Calculated properties

Task: estimate the HSE06 ΔSCF on r2SCAN+rVV10 geometries result for a C atom (in C9H21O3Ti; bonded to H, O and 2 C; one of 3 alike) of the adsorbed product of the step O-H* + Ti(OiPr)4 → O-Ti(OiPr)3* + iPrOH on hydroxylated α-Al<sub>2</sub>O<sub>3</sub>(0001) termination with 15.3 μ-OH/nm² (coverage = 0.73/nm2) (remark: not checked against measurements; the product may have lower forms).
Answer: core-level C 1s binding-energy shift (relative to C bonded to H, O and 2 C in gaseous Ti(OiPr)4) -1.61 eV

Task: estimate the transition-state theory on r2SCAN+rVV10 result for the reaction TiCl4 → TiCl4* (between the inhibitors) at a full inhibitor layer of acetylacetone (enol) (bound by Hacac → C5H7O2* + ½ H2; 3.4 per nm²), less one molecule per cell, on bare TiN(100) surface (1.78 nm² supercell, gas pressure 10 Pa) (remark: not checked against measurements; from a constrained structure, not a true saddle; the adsorbed precursor is ionized, so this holds only at about one per cell; the product can fall back, so it assumes a further step that takes 1 s; the top may be a constrained point on the way into the layer; with estimated vibrations).
Answer: log10 of the net rate per site in s⁻¹ at 150 °C, for this reaction in the absence of competing ones 4.3, log10 of the net rate per site in s⁻¹ at 250 °C, for this reaction in the absence of competing ones 4.2 and log10 of the net rate per site in s⁻¹ at 350 °C, for this reaction in the absence of competing ones 3.3

Task: estimate the rev-vdW-DF2//r2SCAN+rVV10 result for the ligand transfer F* + Al(CH3)3 → CH3* + AlF(CH3)2, which hands CH3 to a top Ga atom (originally bonded to 3 F and 2 O; already with 2 CH3 in place of as many F; already 2.8 Å from its original site) on fluorinated (010)-oriented beta-phase Ga<sub>2</sub>O<sub>3</sub>, fluorine areal density 11.6×10¹⁴ cm⁻² (1.37 nm² slab cell) (remark: not checked against measurements; a surface atom is also pulled from its site; the surface is metastable, as it has a lower form).
Answer: reaction energy to the adsorbed products, referenced to the separated reactants, excluding desorption -1.24 eV

Q: What does r2SCAN+rVV10//rev-vdW-DF2 give for the dissociation of adsorbed BF into adsorbed B and F on Mo(111) (remark: not checked against measurements)?
A: The energy change of the surface reaction, each species adsorbed on its own is -0.18 eV.

Task: estimate the LDA on r2SCAN+rVV10 geometries result for a slab model of the tetragonal ZrO<sub>2</sub> (100) surface (P42/nmc, free-standing, 8 cation layers) (indexing cell: 3.6 × 3.6 × 5.2 Å, adsorbates: none) (remark: not checked against measurements; the film left that phase as it relaxed, and what it became depends on the search).
Answer: surface excess energy per unit area relative to the parent crystal, averaged over both sides 1.461 J/m2, relative energy with the bulk monoclinic (P21/c) phase set to zero 481.2 meV per cation and magnitude of the vacuum-level offset between the two faces 0.00 eV

Q: What does CCSD(T)//ωB97X-D3(BJ) give for the gas-phase oxidative addition PtCl2(CO) + NH3 → PtH(NH2)Cl2(CO) (remark: the same calculation in ωB97M-V missed its lab check on activation energies; its basis overbinds saddles with such heavy atoms, so the barrier is probably too low)?
A: The activation enthalpy ΔH‡ at 298 K for the singlet pathway from isolated reactants is 34.1 kJ mol⁻¹.

Task: estimate the RPBE//r2SCAN+rVV10 result for the reaction MoF6 → MoF5* + F* (dissociative adsorption) on bare W(110) (1.13 nm² cell) (remark: not checked against measurements; other bonds change too).
Answer: overall reaction energy, from the separated reactants to the product -3.52 eV

Q: What does r2SCAN ΔSCF on r2SCAN+rVV10 geometries give for a Hf atom (in C16H41HfN4; bonded to 4 N, and to O of the surface) of reacted Hf(NEt2)4 (turned into C16H41HfN4 (with H from the slab, on O)) on α-cristobalite SiO<sub>2</sub>(101) with 4.9 Q³ silanols/nm² (coverage = 0.61/nm2) (remark: not checked against measurements; other products may be lower; less sure for a transition metal in a compound)?
A: The core-level Hf 4f7/2 binding-energy shift (relative to Hf bonded to 4 N in gaseous Hf(NEt2)4) is 0.44 eV, the initial-state part of the Hf 4f7/2 shift (relative to Hf bonded to 4 N in gaseous Hf(NEt2)4) is 0.95 eV and the final-state (screening) part of the Hf 4f7/2 shift (relative to Hf bonded to 4 N in gaseous Hf(NEt2)4) is -0.51 eV.